First-principles data

beta1-ZnNi (space group No. 123) by PBEsol => resistivity–mean free path product in the basal plane 13.29 10⁻¹⁶ Ω m², out-of-plane (c-axis) ρλ product 6.367 10⁻¹⁶ Ω m²
WAlN2 (space group P3m1) by r2SCAN => resistivity–mean free path product in the basal plane 15.99 10⁻¹⁶ Ω m², out-of-plane (c-axis) ρλ product 7.796 10⁻¹⁶ Ω m²
NiAs-type SnIr (space group No. 194), +1.6% (0001) biaxial strain, out-of-plane dimension fixed by r2SCAN => resistivity–mean free path product in the basal plane 10.16 10⁻¹⁶ Ω m², out-of-plane (c-axis) ρλ product 14.48 10⁻¹⁶ Ω m², elastic strain energy 10.67 meV/atom, average in-plane normal stress (+ tensile, − compressive) 5.300 GPa
niobium subcarbide (space group No. 164) by PBEsol => resistivity–mean free path product in the basal plane 19.44 10⁻¹⁶ Ω m², out-of-plane (c-axis) ρλ product 19.56 10⁻¹⁶ Ω m²
fcc platinum, +1.2% (001) biaxial strain by LDA => resistivity–mean free path product in the basal plane 3.490 10⁻¹⁶ Ω m², out-of-plane (c-axis) ρλ product 3.367 10⁻¹⁶ Ω m², elastic strain energy 3.512 meV/atom, average in-plane normal stress (+ tensile, − compressive) 3.035 GPa
niobium monocarbide (space group No. 194) by PBEsol => resistivity–mean free path product in the basal plane 15.92 10⁻¹⁶ Ω m², out-of-plane (c-axis) ρλ product 5.041 10⁻¹⁶ Ω m², Poisson's ratio (Hill) 0.301, longitudinal acoustic velocity (polycrystalline average) 8.011 km s⁻¹, transverse wave speed c_T in a polycrystalline solid 4.273 km s⁻¹, Debye temperature derived from elastic moduli 639.3 K; vs lab value: NbC (NaCl type, Fm-3m): Debye temperature 740 K (from elastic constants); NbC (fcc, Fm-3m): Poisson's ratio 0.21
NiRu (space group No. 166) by PBEsol => resistivity–mean free path product in the basal plane 4.582 10⁻¹⁶ Ω m², out-of-plane (c-axis) ρλ product 4.993 10⁻¹⁶ Ω m²
alpha-diplatinum silicide, under an applied pressure of 2 GPa by r2SCAN => resistivity–mean free path product in the basal plane 17.34 10⁻¹⁶ Ω m², out-of-plane (c-axis) ρλ product 6.265 10⁻¹⁶ Ω m²
α-Ti (space group P63/mmc) by PBE => resistivity–mean free path product in the basal plane 12.65 10⁻¹⁶ Ω m², out-of-plane (c-axis) ρλ product 10.17 10⁻¹⁶ Ω m²
NbVCN (space group No. 160) by r2SCAN => resistivity–mean free path product in the basal plane 7.892 10⁻¹⁶ Ω m², out-of-plane (c-axis) ρλ product 16.58 10⁻¹⁶ Ω m²
NiAs-type SnCu (space group P63/mmc), at 4 GPa by r2SCAN => resistivity–mean free path product in the basal plane 8.572 10⁻¹⁶ Ω m², out-of-plane (c-axis) ρλ product 10.36 10⁻¹⁶ Ω m²
Mo₃W (space group No. 123) by PBEsol => resistivity–mean free path product in the basal plane 6.626 10⁻¹⁶ Ω m², out-of-plane (c-axis) ρλ product 6.890 10⁻¹⁶ Ω m²
TaHfN₂ (space group No. 187) by PBEsol => resistivity–mean free path product in the basal plane 19.12 10⁻¹⁶ Ω m², out-of-plane (c-axis) ρλ product 7.900 10⁻¹⁶ Ω m²
NbTaSi (space group No. 156) by PBE => resistivity–mean free path product in the basal plane 12.09 10⁻¹⁶ Ω m², out-of-plane (c-axis) ρλ product 17.45 10⁻¹⁶ Ω m²
rock salt lanthanum monoselenide (space group No. 225), +1.5% (001) biaxial strain by PBEsol => resistivity–mean free path product in the basal plane 12.38 10⁻¹⁶ Ω m², out-of-plane (c-axis) ρλ product 11.47 10⁻¹⁶ Ω m², elastic strain energy 7.586 meV/atom, average in-plane normal stress (+ tensile, − compressive) 2.838 GPa
copper (space group No. 225), +2.25% (001) biaxial strain, out-of-plane dimension fixed by PBE => resistivity–mean free path product in the basal plane 6.949 10⁻¹⁶ Ω m², out-of-plane (c-axis) ρλ product 7.038 10⁻¹⁶ Ω m², elastic strain energy 10.11 meV/atom, average in-plane normal stress (+ tensile, − compressive) 5.716 GPa
elemental silver (space group No. 225), +0.75% (001) biaxial strain by r2SCAN => resistivity–mean free path product in the basal plane 8.493 10⁻¹⁶ Ω m², out-of-plane (c-axis) ρλ product 8.524 10⁻¹⁶ Ω m², elastic strain energy 0.432 meV/atom, average in-plane normal stress (+ tensile, − compressive) 0.603 GPa
AgCuAl3 (space group P3m1) by r2SCAN => resistivity–mean free path product in the basal plane 13.72 10⁻¹⁶ Ω m², out-of-plane (c-axis) ρλ product 15.04 10⁻¹⁶ Ω m², Poisson's ratio (Hill) 0.331, longitudinal acoustic velocity (polycrystalline average) 5.489 km s⁻¹, transverse wave speed c_T in a polycrystalline solid 2.761 km s⁻¹, Debye temperature derived from elastic moduli 365.3 K
Ag2O (space group P-3m1), on the lattice of Ti2O by PBEsol => resistivity–mean free path product in the basal plane 9.009 10⁻¹⁶ Ω m², out-of-plane (c-axis) ρλ product 8.757 10⁻¹⁶ Ω m²
AlB2-type magnesium diboride (space group No. 191) by r2SCAN => resistivity–mean free path product in the basal plane 8.548 10⁻¹⁶ Ω m², out-of-plane (c-axis) ρλ product 10.99 10⁻¹⁶ Ω m²
Cu₂TaTi (space group No. 187) by PBEsol => resistivity–mean free path product in the basal plane 9.599 10⁻¹⁶ Ω m², out-of-plane (c-axis) ρλ product 8.599 10⁻¹⁶ Ω m²
vanadium (space group No. 229), -1% (001) biaxial strain by PBE => resistivity–mean free path product in the basal plane 3.448 10⁻¹⁶ Ω m², out-of-plane (c-axis) ρλ product 3.507 10⁻¹⁶ Ω m², elastic strain energy 1.808 meV/atom, average in-plane normal stress (+ tensile, − compressive) -2.380 GPa
molybdenum phosphide (space group No. 187) by PBEsol => resistivity–mean free path product in the basal plane 12.45 10⁻¹⁶ Ω m², out-of-plane (c-axis) ρλ product 8.903 10⁻¹⁶ Ω m²
NbVCO (space group No. 156) by r2SCAN => resistivity–mean free path product in the basal plane 14.79 10⁻¹⁶ Ω m², out-of-plane (c-axis) ρλ product 32.25 10⁻¹⁶ Ω m²
CsN₂ (space group No. 139), at the lattice parameters of CsO₂ by revPBE => resistivity–mean free path product in the basal plane 22.88 10⁻¹⁶ Ω m², out-of-plane (c-axis) ρλ product 12.25 10⁻¹⁶ Ω m²
VTi₂CN₂ (space group No. 156) by PBEsol => resistivity–mean free path product in the basal plane 8.705 10⁻¹⁶ Ω m², out-of-plane (c-axis) ρλ product 9.762 10⁻¹⁶ Ω m², Poisson's ratio (Hill) 0.221, longitudinal acoustic velocity (polycrystalline average) 10.14 km s⁻¹, transverse wave speed c_T in a polycrystalline solid 6.067 km s⁻¹, Debye temperature derived from elastic moduli 955.7 K
rock salt scandium monosulfide (space group No. 225), [001] axis strained uniaxially by +0.8% by r2SCAN => resistivity–mean free path product in the basal plane 8.560 10⁻¹⁶ Ω m², out-of-plane (c-axis) ρλ product 8.750 10⁻¹⁶ Ω m², elastic strain energy 0.817 meV/atom, tension-positive uniaxial stress 1.826 GPa
TaHfN (space group P4/nmm) by PBEsol => resistivity–mean free path product in the basal plane 8.899 10⁻¹⁶ Ω m², out-of-plane (c-axis) ρλ product 31.45 10⁻¹⁶ Ω m², Poisson's ratio (Hill) 0.331, longitudinal acoustic velocity (polycrystalline average) 4.796 km s⁻¹, transverse wave speed c_T in a polycrystalline solid 2.409 km s⁻¹, Debye temperature derived from elastic moduli 332.5 K
fcc iridium (space group No. 225), +1.5% (001) biaxial strain by r2SCAN => resistivity–mean free path product in the basal plane 3.715 10⁻¹⁶ Ω m², out-of-plane (c-axis) ρλ product 3.947 10⁻¹⁶ Ω m², elastic strain energy 13.20 meV/atom, average in-plane normal stress (+ tensile, − compressive) 9.728 GPa
SnAgCu₂ (space group No. 187) by r2SCAN => resistivity–mean free path product in the basal plane 8.068 10⁻¹⁶ Ω m², out-of-plane (c-axis) ρλ product 7.794 10⁻¹⁶ Ω m²
In2NAs (space group R3m) by PBEsol => resistivity–mean free path product in the basal plane 42.14 10⁻¹⁶ Ω m², out-of-plane (c-axis) ρλ product 108.2 10⁻¹⁶ Ω m²
face-centered tetragonal indium, under an applied pressure of 0.5 GPa by WC => resistivity–mean free path product in the basal plane 6.811 10⁻¹⁶ Ω m², out-of-plane (c-axis) ρλ product 7.576 10⁻¹⁶ Ω m²